DFT results

Crystal; System; Method; Remark; Result
the aqueous cleavage of the Si-C bond of SiF3-CH3 (a cluster model of a low-k organosilicate) by acid hydrolysis with H3O⁺; 1 further explicit water, etchant at 1 mol/L, associative path; ωB97M-V/C-PCM//B3LYP-D4; "this method missed its lab check; the change with temperature is unreliable; with so few waters the separated reactants lie too high, so the etchant seems too reactive"; "log10 of the Eyring rate constant per bond (s⁻¹) at 80 °C and 1 M etchant -18.9; log10 of the Eyring rate constant per bond (s⁻¹) at 160 °C and 1 M etchant -14.4"
aqueous cleavage of the Si-O bond of Si(OH)-O at a corner of the prism Si6O9, on the edge between its two triangles, whose other corners bear H (a cluster model of SiO2) by acid hydrolysis with H3O⁺; with 3 extra explicit water molecules and 1 M etchant, via an associative route; ωB97M-V/C-PCM//B3LYP-D4; "this method missed its lab check; the change with temperature is unreliable; probably too high, as the hydronium must stay beside the bond"; "log10 of the Eyring rate constant per bond (s⁻¹) at 80 °C and 1 M etchant -3.3; log10 of the Eyring rate constant per bond (s⁻¹) at 160 °C and 1 M etchant -2.1"
the aqueous cleavage of the Si-N bond of Si(CH2SiH3)(OH)2-NHSiH3 (a cluster model of SiCN) by OH⁻; 3 further explicit waters, etchant at 1 mol/L, associative path; r2SCAN-D4/SMD//B3LYP-D4; "this method missed its lab check; the change with temperature is unreliable; ωB97M-V's Si-N barriers are far below those from measured etch rates"; log10 of the Eyring rate constant per bond (s⁻¹) at 80 °C and 1 M etchant 2.6
aqueous cleavage of the Zn-O bond of Zn(OH)(H2O)2-OGa(OH)2(H2O) (a cluster model of an oxide of In, Ga, Zn or Sn, such as IGZO or ITO) by water; hydrolytic cleavage in neat water with 3 additional explicit waters; ωB97M-V/C-PCM//B3LYP-D4; "this method missed its lab check; the change with temperature is unreliable; the metal has fewer neighbors than in many solids, so may react far more easily than its film; the metal may hold too few waters; ωB97M-V's barriers on metals are below measured ones; forms with a further bridge, which can be much lower, were left out"; "log10 k (Eyring, per bond, k in s⁻¹, 80 °C, pure water) 7.1; log10 k (Eyring, per bond, k in s⁻¹, 160 °C, pure water) 6.5"
cleavage of the Si–Ge bond by HF in water for the SiH(GeH₃)(SiH₃)-GeH₃ cluster model of SiGe; with 3 extra explicit water molecules and 1 M etchant, via an associative route; r2SCAN-D4/SMD//B3LYP-D4; "this method missed its lab check; the change with temperature is unreliable; ωB97M-V's barriers for Ge and SiGe are far above those from measured etch rates"; log10 of the Eyring rate constant per bond (s⁻¹) at 80 °C and 1 M etchant -4.3
the aqueous cleavage of the Si-Si bond of SiH2(OH)-SiH2BH3⁻ (a cluster model of boron-doped silicon) by OH⁻; 3 further explicit waters, etchant at 1 mol/L, associative path; DLPNO-CCSD(T)/CBS//B3LYP-D4 plus ωB97M-V/SMD solvation; "this method missed its lab check; the change with temperature is unreliable; continuum solvation is poor at so high a charge; B3LYP-D4 and ωB97M-V disagree, so the saddle may be misplaced"; log10 of the Eyring rate constant per bond (s⁻¹) at 80 °C and 1 M etchant -2.9
aqueous cleavage of the Si-O bond of Si(CH3)2-O in the ring Si(CH3)2O(SiH2O)2 (a cluster model of a low-k organosilicate) by F⁻; with 3 extra explicit water molecules and 1 M etchant, via an associative route; ωB97M-V/C-PCM//B3LYP-D4; "this method missed its lab check; the change with temperature is unreliable"; log10 of the Eyring rate constant per bond (s⁻¹) at 80 °C and 1 M etchant 2.0
cleavage of the Si–Ge bond by aqueous HF₂⁻ in the SiH₂(GeH₃)-GeH₃ cluster model of SiGe; with 3 extra explicit water molecules and 1 M etchant, via an associative route; DLPNO-CCSD(T)/CBS//B3LYP-D4 plus ωB97M-V/SMD solvation; "this method missed its lab check; the change with temperature is unreliable; rough, as its top isn't a saddle; ωB97M-V's barriers for Ge and SiGe are far above those from measured etch rates"; log10 of the Eyring rate constant per bond (s⁻¹) at 80 °C and 1 M etchant -1.9
aqueous cleavage of the Si-O bond of SiF3-OSi(CH3)3 (a cluster model of a silylated oxide or low-k film) by water (helped by H3PO4); with 3 extra explicit water molecules and 1 M etchant, via an associative route; PBE0-D3(BJ)/SMD//B3LYP-D4; "this method missed its lab check; the change with temperature is unreliable"; "log10 of the Eyring rate constant per bond (s⁻¹) at 80 °C and 1 M etchant 2.3; log10 of the Eyring rate constant per bond (s⁻¹) at 160 °C and 1 M etchant 2.2"
the aqueous cleavage of the Si-O bond of Si(OSiH3)3-OH (a cluster model of SiO2) by H3PO4; 3 further explicit waters, etchant at 1 mol/L, associative path; r2SCAN-D4/SMD//B3LYP-D4; "this method missed its lab check; the change with temperature is unreliable"; "log10 of the Eyring rate constant per bond (s⁻¹) at 80 °C and 1 M etchant 2.0; log10 of the Eyring rate constant per bond (s⁻¹) at 160 °C and 1 M etchant 1.8"
H₃PO₄-facilitated water attack on cluster-modeled SiCN (Si(NH₂)₃-N(CH₃)SiH₃) with Si-N bond rupture in an aqueous medium; with 3 extra explicit water molecules and 1 M etchant, via an associative route; LC-ωPBE-D3(BJ)/SMD//B3LYP-D4; "this method missed its lab check; the change with temperature is unreliable; probably overstates the barrier, as another protonated group would leave first; rough, as its top isn't a saddle; B3LYP-D4 and ωB97M-V disagree, so the saddle may be misplaced; ωB97M-V's Si-N barriers are far below those from measured etch rates"; "log10 of the Eyring rate constant per bond (s⁻¹) at 80 °C and 1 M etchant 0.2; log10 of the Eyring rate constant per bond (s⁻¹) at 160 °C and 1 M etchant 2.5"
water attack facilitated by H₃PO₄(aq) on the SiN_x model cluster SiF₃-NH₂ with rupture of the Si–N bond; with 3 extra explicit water molecules and 1 M etchant, via an associative route; ωB97M-V/C-PCM//B3LYP-D4; "this method missed its lab check; the change with temperature is unreliable; ωB97M-V's Si-N barriers are far below those from measured etch rates"; "log10 of the Eyring rate constant per bond (s⁻¹) at 80 °C and 1 M etchant 3.5; log10 of the Eyring rate constant per bond (s⁻¹) at 160 °C and 1 M etchant 4.7"
wet-chemical oxidation of the germanium–silicon bond in Ge(OH)₂F–SiH₃ (SiGe cluster model) by aqueous peracetic acid; 3 additional explicit water molecules, 1 M etchant, stepwise oxidation; r2SCAN-D4/SMD//B3LYP-D4; "this method missed its lab check; the change with temperature is unreliable; a lower path may exist; ωB97M-V's barriers for Ge and SiGe are far above those from measured etch rates"; log10 of the Eyring rate constant per bond (s⁻¹) at 80 °C and 1 M etchant 1.6
the aqueous cleavage of the Sb-O bond of Sb(OH)2-OSb(OH)2 (a cluster model of the native oxide of a III-V compound of Sb) by OH⁻; 3 further explicit waters, etchant at 1 mol/L, associative path; LC-ωPBE-D3(BJ)/SMD//B3LYP-D4; "this method missed its lab check; the change with temperature is unreliable"; log10 of the Eyring rate constant per bond (s⁻¹) at 80 °C and 1 M etchant 6.9
Si-O bond cleavage in Si(OH)₂F-OH by H₃PO₄ in aqueous solution; with 3 extra explicit water molecules and 1 M etchant, via an associative route; LC-ωPBE-D3(BJ)/SMD//B3LYP-D4; "this method missed its lab check; the change with temperature is unreliable"; "log10 of the Eyring rate constant per bond (s⁻¹) at 80 °C and 1 M etchant 4.3; log10 of the Eyring rate constant per bond (s⁻¹) at 160 °C and 1 M etchant 4.0"
cleavage of the Si–H bond in Si(SiH₃)(OH)₂-H (Si cluster model) by aqueous HF₂⁻; with 3 extra explicit water molecules and 1 M etchant, via an associative route; PBE0-D3(BJ)/SMD//B3LYP-D4; "this method missed its lab check; the change with temperature is unreliable"; log10 of the Eyring rate constant per bond (s⁻¹) at 80 °C and 1 M etchant 3.9
oxidation of the Si–Ge bond in the SiGe cluster model SiH(GeH₃)₂-GeH₃ by HO₂⁻ in water; 3 additional explicit water molecules, 1 M etchant, stepwise oxidation; PBE0-D3(BJ)/SMD//B3LYP-D4; "this method missed its lab check; the change with temperature is unreliable; ωB97M-V's barriers for Ge and SiGe are far above those from measured etch rates"; log10 of the Eyring rate constant per bond (s⁻¹) at 80 °C and 1 M etchant 3.6
aqueous cleavage of the B-N bond of B(OH)2-NHBH2 (a cluster model of boron nitride) by HF; with 3 extra explicit water molecules and 1 M etchant, via an associative route; r2SCAN-D4/SMD//B3LYP-D4; "this method missed its lab check; the change with temperature is unreliable"; log10 of the Eyring rate constant per bond (s⁻¹) at 80 °C and 1 M etchant 2.9
the aqueous cleavage of the Si-Ge bond of SiH2F-GeH3 (a cluster model of SiGe) by HF; 3 further explicit waters, etchant at 1 mol/L, associative path; r2SCAN-D4/SMD//B3LYP-D4; "this method missed its lab check; the change with temperature is unreliable; ωB97M-V's barriers for Ge and SiGe are far above those from measured etch rates"; log10 of the Eyring rate constant per bond (s⁻¹) at 80 °C and 1 M etchant 2.1
aqueous cleavage of the Si-O bond of Si(CH2Cl)(OH)2-OSiH3 (a cluster model of a low-k film or a silane's monolayer) by F⁻; with 3 extra explicit water molecules and 1 M etchant, via an associative route; ωB97M-V/C-PCM//B3LYP-D4; "this method missed its lab check; the change with temperature is unreliable"; log10 of the Eyring rate constant per bond (s⁻¹) at 80 °C and 1 M etchant 2.8
the aqueous cleavage of the Si-O bond of Si(NH2)(OH)2-OSiH3 (a cluster model of silicon oxynitride) by F⁻; 3 further explicit waters, etchant at 1 mol/L, associative path; LC-ωPBE-D3(BJ)/SMD//B3LYP-D4; "this method missed its lab check; the change with temperature is unreliable"; log10 of the Eyring rate constant per bond (s⁻¹) at 80 °C and 1 M etchant 0.6
Ge(GeH₃)₂(SiH₃)-H + H2O (aqueous Ge-H cleavage, SiGe cluster model); in neat water with 3 additional explicit waters, direct route without adduct formation; LC-ωPBE-D3(BJ)/SMD//B3LYP-D4; "this method missed its lab check; the change with temperature is unreliable; ωB97M-V's barriers for Ge and SiGe are far above those from measured etch rates"; "log10 k (Eyring, per bond, k in s⁻¹, 80 °C, pure water) -17.8; log10 k (Eyring, per bond, k in s⁻¹, 160 °C, pure water) -13.8"
rupture of the silicon–oxygen bond of the low-k organosilicate model compound Si(CH₃)₃-OSiH₃ by HF in an aqueous medium; with 3 extra explicit water molecules and 1 M etchant, via an associative route; LC-ωPBE-D3(BJ)/SMD//B3LYP-D4; "this method missed its lab check; the change with temperature is unreliable"; log10 of the Eyring rate constant per bond (s⁻¹) at 80 °C and 1 M etchant -5.1
cleavage of the Ge–Si bond by aqueous HF₂⁻ in the Ge(GeH₃)(SiH₃)(OH)-SiH₃ cluster model of SiGe; with 3 extra water molecules treated explicitly, 1 mol L⁻¹ etchant, direct pathway involving no adduct; r2SCAN-D4/SMD//B3LYP-D4; "this method missed its lab check; the change with temperature is unreliable; rough, as its top isn't a saddle; ωB97M-V's barriers for Ge and SiGe are far above those from measured etch rates"; log10 of the Eyring rate constant per bond (s⁻¹) at 80 °C and 1 M etchant -9.8
cleavage of the In–O bond by aqueous HF₂⁻ in the In(OH)₂(H₂O)-OIn(OH)₂(H₂O) cluster model of In₂O₃; 3 additional explicit H₂O, etchant at 1 mol L⁻¹, path starting with binding of the new group at the metal center; LC-ωPBE-D3(BJ)/SMD//B3LYP-D4; "this method missed its lab check; the change with temperature is unreliable; the metal has fewer neighbors than in many solids, so may react far more easily than its film; the metal may hold too few waters; ωB97M-V's barriers on metals are below measured ones; forms with a further bridge, which can be much lower, were left out"; log10 of the Eyring rate constant per bond (s⁻¹) at 80 °C and 1 M etchant 8.4
aqueous cleavage of the Si-O bond of Si(OH)3-OB(OH)3⁻ (a cluster model of borosilicate glass) by HF with H3O⁺; 3 additional explicit water molecules, 1 M preassociated etchant, associative pathway; PBE0-D3(BJ)/SMD//B3LYP-D4; "this method missed its lab check; the change with temperature is unreliable"; log10 k (Eyring, per bond, k in s⁻¹, 80 °C, 1 M preassociated etchant) 4.7
breaking of the Si-C bond in a cluster model of SiC or SiCO, Si(OH)F₂-CH₂SiH₃, through acid hydrolysis with H₃O⁺ in water; with 3 extra explicit water molecules and 1 M etchant, via an associative route; r2SCAN-D4/SMD//B3LYP-D4; "this method missed its lab check; the change with temperature is unreliable; probably too high, as the hydronium must stay beside the bond"; "log10 of the Eyring rate constant per bond (s⁻¹) at 80 °C and 1 M etchant -14.1; log10 of the Eyring rate constant per bond (s⁻¹) at 160 °C and 1 M etchant -11.1"
aqueous Si–N hydrolysis of the Si(NH₂)(OH)₂-N(SiH₃)₂ cluster model of SiN_x with water as the attacking species; associative mechanism, in pure water, 3 extra water molecules treated explicitly; r2SCAN-D4/SMD//B3LYP-D4; "this method missed its lab check; the change with temperature is unreliable; ωB97M-V's Si-N barriers are far below those from measured etch rates"; "log10 k (Eyring, per bond, k in s⁻¹, 80 °C, pure water) 4.7; log10 k (Eyring, per bond, k in s⁻¹, 160 °C, pure water) 4.5"
cleavage of the Zr–O bond by aqueous HF₂⁻ in the ZrF₃-OZr(OH)₃ cluster model of ZrO₂; 3 additional explicit H₂O, etchant at 1 mol L⁻¹, path starting with binding of the new group at the metal center; r2SCAN-D4/SMD//B3LYP-D4; "this method missed its lab check; the change with temperature is unreliable; the metal has fewer neighbors than in many solids, so may react far more easily than its film; the metal may hold too few waters; ωB97M-V's barriers on metals are below measured ones; forms with a further bridge, which can be much lower, were left out"; log10 of the Eyring rate constant per bond (s⁻¹) at 80 °C and 1 M etchant 6.0
aqueous cleavage of the Sn-O bond of Sn(CH3)(OH)2-OSn(OH)2CH3 (a cluster model of a tin-oxo resist) by water (helped by NH3); 3 additional explicit water molecules, 1 M etchant, hydrolysis; ωB97M-V/C-PCM//B3LYP-D4; "this method missed its lab check; the change with temperature is unreliable; rough, as its top isn't a saddle; the metal has fewer neighbors than in many solids, so may react far more easily than its film; the metal may hold too few waters; ωB97M-V's barriers on metals are below measured ones; forms with a further bridge, which can be much lower, were left out"; log10 of the Eyring rate constant per bond (s⁻¹) at 80 °C and 1 M etchant 8.6
the aqueous cleavage of the Si-N bond of Si(NH2)3-NH2 (a cluster model of silicon nitride) by water (helped by ethylenediamine); 3 further explicit waters, etchant at 1 mol/L, associative path; LC-ωPBE-D3(BJ)/SMD//B3LYP-D4; "this method missed its lab check; the change with temperature is unreliable; ωB97M-V's Si-N barriers are far below those from measured etch rates"; log10 of the Eyring rate constant per bond (s⁻¹) at 80 °C and 1 M etchant 2.5
cleavage of the Zr–O bond by H₃PO₄ in water for the Zr(OH)₃-OZr(OH)₃ cluster model of ZrO₂; 3 additional explicit H₂O, etchant at 1 mol L⁻¹, path starting with binding of the new group at the metal center; PBE0-D3(BJ)/SMD//B3LYP-D4; "this method missed its lab check; the change with temperature is unreliable; the metal has fewer neighbors than in many solids, so may react far more easily than its film; the metal may hold too few waters; ωB97M-V's barriers on metals are below measured ones; forms with a further bridge, which can be much lower, were left out"; "log10 of the Eyring rate constant per bond (s⁻¹) at 80 °C and 1 M etchant 4.3; log10 of the Eyring rate constant per bond (s⁻¹) at 160 °C and 1 M etchant 5.7"